compound	case	method	remark	result
a free-standing (111) film of 5 cation layers cut from cubic (Fm-3m) ZrO2	in-plane lattice relaxed, with areas as cut, bare, held to its symmetry	r²SCAN+rVV10	not checked against measurements; keeps its phase only while its symmetry is held	mean cation Bader charge in cation layer 1 (counted from the surface, mean of both faces) 2.69 e; mean cation Bader charge in cation layer 2 (counted from the surface, mean of both faces) 2.71 e; mean cation Bader charge in cation layer 3 (counted from the surface, mean of both faces) 2.71 e
slab model of the orthorhombic Pca21 Hf₀.₅Zr₀.₅O₂ (011) surface (free-standing, 8 cation layers)	polar axis along c, alternating Hf and Zr planes, 2 H₂O adsorbed on each surface and 1 H⁺ transferred from the positive to the negative surface per 37 Å² cell	r²SCAN+rVV10	not checked against measurements	mean cation Bader charge in cation layer 1 (counted from the polarization's positive face) 2.64 e; mean cation Bader charge in cation layer 2 (counted from the polarization's positive face) 2.67 e; mean cation Bader charge in cation layer 3 (counted from the polarization's positive face) 2.67 e; mean cation Bader charge in cation layer 4 (counted from the polarization's positive face) 2.67 e; mean cation Bader charge in cation layer 5 (counted from the polarization's positive face) 2.67 e; mean cation Bader charge in cation layer 6 (counted from the polarization's positive face) 2.67 e
slab model of the orthorhombic Pca21 HfO₂ (110) surface (free-standing, 8 cation layers)	polar axis along c, 4 H₂O adsorbed on each surface per 36 Å² cell	r²SCAN+rVV10	not checked against measurements	mean cation Bader charge in cation layer 1 (counted from the surface, mean of both faces) 2.68 e; mean cation Bader charge in cation layer 2 (counted from the surface, mean of both faces) 2.66 e; mean cation Bader charge in cation layer 3 (counted from the surface, mean of both faces) 2.66 e; mean cation Bader charge in cation layer 4 (counted from the surface, mean of both faces) 2.66 e